Calculated properties

According to r²SCAN+rVV10, a freestanding (001)-oriented ZrO₂ thin film 4 cation layers thick, cut from the ferroelectric orthorhombic Pca2_1 phase (polar axis [001], 2 H₂O added to each side of the 27 Å² surface cell, positive and negative refer to the as-cut polarization) (remark: not checked against measurements; the film left that phase as it relaxed, and what it became depends on the search; sensitive to the arrangement of H) has a vacuum-level shift on going from the negatively to the positively polarised face of -0.02 eV.

At the r²SCAN+rVV10 level, a free-standing (111) film of 5 cation layers cut from polar orthorhombic (Pca21) HfO2 (polar axis c, with 4 H2O taken up on each face per 45 Å² cell) (remark: not checked against measurements; some molecules are loosely bound and turn easily; sensitive to the arrangement of H) shows a vacuum-level shift on going from the negatively to the positively polarised face of -1.76 eV and an ionisation energy minus that of the adsorbate-free film (taken from the bulk valence band edge, mean of both sides) of -1.53 eV.

According to LDA on r²SCAN+rVV10 geometries, a freestanding (001)-oriented Hf₀.₅Zr₀.₅O₂ thin film 2 cation layers thick, cut from the ferroelectric orthorhombic Pca2_1 phase (P ∥ c, alternating Hf/Zr planes, 2 H₂O(ads) per face and 1 H⁺ moved (P+ face → P− face) per 26 Å²) (remark: not checked against measurements; sensitive to the arrangement of H) has a vacuum-level shift on going from the negatively to the positively polarised face of -0.17 eV.

According to r²SCAN on r²SCAN+rVV10 geometries, a substrate-free film of 6 cation layers cut parallel to (0001) from a wurtzite-type ZnO crystal (P63mc) (2×2 supercell, 2 Cl⁻ adsorbed on the positive surface and as many H⁺ on the negative surface per 36 Å² cell) (remark: not checked against measurements; sensitive to the arrangement of H) has a vacuum-level shift on going from the negatively to the positively polarised face of 2.45 eV.

At the PBEsol on r²SCAN+rVV10 geometries level, a substrate-free film of 10 cation layers cut parallel to (0001) from a wurtzite-type GaN crystal (P63mc) (zero adsorbate coverage) (remark: not checked against measurements; the relaxation didn't fully converge; unsure, as the film's gap is nearly or fully closed in r2SCAN+rVV10) shows a vacuum-level shift on going from the negatively to the positively polarised face of -1.92 eV.